Calculated properties

PBEsol gives substitutional Pb on the Sc site in a sheet of scandium thiophosphate (on 1 of 6 sublattice sites) a conduction band minimum below the vacuum level of 6.20 eV.
r2SCAN gives the (100) surface of LaCN2F [Cmcm] (3.8 Å film) a conduction band minimum below the vacuum level of 2.74 eV.
HSEsol predicts that the (110) surface of AlFeO$_{4}$ [I4$_{1}$md, #109] (8.7-Å-thick slab) (remark: not the ground state) has a conduction band minimum below the vacuum level of 7.34 eV.
PBEsol predicts that the (11$\bar{2}$0) surface of CuScSe$_{2}$ [P3m1, #156] (15.5-Å-thick slab) has a conduction band minimum below the vacuum level of 3.99 eV.
PBEsol predicts that the (110) surface of chalcopyrite CdSb$_{2}$Si (9.0-Å-thick slab) has a conduction band minimum below the vacuum level of 4.44 eV.
LDA predicts that the (010) surface of GaSb$_{3}$SnZn [Imm2, #44] (8.9-Å-thick slab) has a conduction band minimum below the vacuum level of 4.46 eV.
HSE06 predicts that the (010) surface of AgBi2Se3Cl [P21/m] (4.1 Å film) has a conduction band minimum below the vacuum level of 3.76 eV.
r2SCAN gives the (010) surface of Cs2Sb [Pnma] (9.5 Å film) (remark: doubtful: the result may have an error that comes from the set-up or the analysis) a conduction band minimum below the vacuum level of 1.59 eV.
PBEsol predicts that the (010) surface of Cd$_{2}$Mg$_{2}$S$_{5}$Zn [Cm, #8] (6.0-Å-thick slab) has a conduction band minimum below the vacuum level of 3.64 eV.
r2SCAN+D3(BJ) gives a two-dimensional (2D) nanosheet of GaInS$_{3}$ [Cmc2$_{1}$, #36] (number of layers: 1) a conduction band minimum below the vacuum level of 4.44 eV.
HSE06 predicts that a (111) film of Cs2MnBr6 (about 12 Å thick (on the ordered crystal's own axes), with K for the outermost Cs) has a conduction band minimum below the vacuum level of 5.63 eV.
LDA predicts that a sheet of Cu2ZrS3 [P21/m] (3 layers) has a conduction band minimum below the vacuum level of 4.99 eV.